First-principles data

Formula, Space group, Case, Theory, Remark, Result, measured
TaVCo₄, "F4̄3m, no. 216", -, MACE-MPA-0 (machine-learned potential), -, E_form -0.12 eV per atom, -
In₂AlAs₃, "P3m1, no. 156", -, GW (G0W0@PBE), -, calculated lowest direct band-gap energy E_dir 0.837 eV, -
ordered Ga₀.₇₅Al₀.₂₅As, "P4̄m2, no. 115", -, r²SCAN+D3(BJ), without LO-TO splitting, highest phonon wavenumber at q = 0 (without LO–TO splitting) 390 cm^-1, -
WVN2, P4/mmm, -, PBE, -, mean atomic volume 9.7 Å^3/atom, -
Li₆PBi, "P6̄m2, no. 187", ε_biax = -1.5% in the (0001) plane, PET-OMAD-S (machine-learned potential), -, mean atomic volume 16.9 Å^3/atom, -
Sn3Ge4Si3, Cm, -2% biaxial strain in the (001) plane, r²SCAN, -, mean atomic volume 24.4 Å^3/atom, -
WSi, "Cmmm, no. 65", -, LAK, -, mean atomic volume 14.6 Å^3/atom, -
iron(III) oxide (Fe₂O₃), "R3̄c, no. 167", ε_biax = +2% in the (0001) plane, PBEsol, -, near-EF spin polarization -98.43 %; highest spin magnetic moment among all atomic sites 0.942 Bohr magnetons; average in-plane stress (σxx + σyy)/2 (tensile > 0) 6.641 GPa, "unstrained Fe2O3 (hematite, R-3c): ordered moment = 4.9 μB (for Fe, bulk)"
ordered Sn₀.₅Ge₀.₂₅Si₀.₂₅, "R3m, no. 160", "+3.6% equibiaxial strain in (0001), other strain components zero", LDA, -, E_strain 29.59 meV per atom; average in-plane stress (σxx + σyy)/2 (tensile > 0) 4.474 GPa, -
B19 TiAu, "Pmma, no. 51", -, PBEsol, -, total magnetic moment per atom 0.39 μ_B/atom, -
NiAs-type chromium antimonide, "P6₃/mmc, no. 194", -, PBE, -, average DOS within approximately ±0.2 eV of the Fermi level 0.578 states/eV per atom; near-EF spin polarization 21.62 %; highest spin magnetic moment among all atomic sites 2.460 Bohr magnetons, "ordered moment = 2.7 μB (for Cr, 298 K, neutron diffraction)"
perovskite cesium cadmium fluoride, -, -, MACE-MPA-0 (machine-learned potential), -, mean atomic volume 19.1 Å^3/atom, -
MgAl2ZrO6, R32, -, PBE, -, mh* (harmonic average over directions) 0.866 mₑ, -
gallium vanadate (GaVO₄), "Cmmm, no. 65", -, revTPSS, -, mh* (harmonic average over directions) 1.755 mₑ, -
tellurium (Te), "C2/m, no. 12", -, PBEsol, "doubtful: the k-mesh, or the interpolation on it, may be too coarse", average DOS within approximately ±0.2 eV of the Fermi level 0.363 states/eV per atom, -
cubic K2ReBr6, Fm-3m, +2% biaxial strain in the (111) plane, MACE-MPA-0 (machine-learned potential), not the ground state, E_strain 1.502 meV per atom; average in-plane stress (σxx + σyy)/2 (tensile > 0) 0.333 GPa, -
NbMn, "Cmmm, no. 65", lattice parameters set to WMn values, PBEsol, -, total magnetic moment per atom 0.23 μ_B/atom, -
NaCsSe, "P4/nmm, no. 129", -, PET-MAD-S 1.6 (machine-learned potential), -, E_form -0.98 eV per atom, -
β-Sn3N4, P63/m, -, MACE-MPA-0 (machine-learned potential), -, E_form 0.24 eV per atom, -
ZnTlGaO₄, "R3m, no. 160", -, PW91, -, calculated band gap 0.23 eV, -
Cs₃Cl₂Br, "P3̄m1, no. 164", -, optB88-vdW, -, calculated band gap 4.88 eV, -
6H-SiC, P63mc, -, HSE06, -, calculated band gap 2.97 eV, "band gap = 3.02 eV (6H, 298 K)"
ordered In₀.₅Al₁.₅O₃, "R3, no. 146", ε_biax = +2.4% in the (0001) plane, PBEsol, -, mean atomic volume 9.8 Å^3/atom, -
Heusler VFe₂Al, -, -, PBEsol, without LO-TO splitting, highest phonon wavenumber at q = 0 (without LO–TO splitting) 389 cm^-1, -
Ag3In4, I4/mmm, -, r²SCAN+D3(BJ)-ATM, -, average DOS within approximately ±0.2 eV of the Fermi level 0.329 states/eV per atom, -
NbWS₂Se₂, -, "freestanding sheet, biaxial strain ε∥ = -0.75%", RPBE, doubtful, E_vac − EF 5.64 eV, -
Y2Te2S, R-3m, -, MACE-MPA-0+D3(BJ) (machine-learned potential), -, E_form -1.53 eV per atom, -
PtSb, "P6₃/mmc, no. 194", input structure: wurtzite (B4), r²SCAN, -, mean atomic volume 24.6 Å^3/atom, -
HfNbAlC, "P3̄m1, no. 164", +1.5% uniaxial deformation along [0001], PET-MAD-S 1.6 (machine-learned potential), -, "E_strain 2.378 meV per atom; σ (uniaxial, tension positive) 2.568 GPa", -
CaZrPd₆Si₄, "P6/mmm, no. 191", -, PBE, -, crystallographic density Dx 7.262 g/cm^3; nearest-neighbor distance averaged over all atoms 2.598 Å; lattice parameter a 5.525 Å; cell length c 7.630 Å; average distance from the Pd site to its 8 nearest neighbors 2.625 Å, -
CrTaTe₄, "P2/m, no. 10", "spin-polarized, FM", vdW-DF-cx, -, average DOS within approximately ±0.4 eV of the Fermi level 0.453 states/eV per atom; near-EF spin polarization 6.70 %; highest spin magnetic moment among all atomic sites 2.741 Bohr magnetons, -
tetragonal TiRh, -, "+3.6% equibiaxial strain in (001), other strain components zero", r²SCAN, -, average DOS within approximately ±0.2 eV of the Fermi level 1.266 states/eV per atom; average vF 3.401 10⁵ m/s; E_strain 45.16 meV per atom; average in-plane stress (σxx + σyy)/2 (tensile > 0) 12.96 GPa, -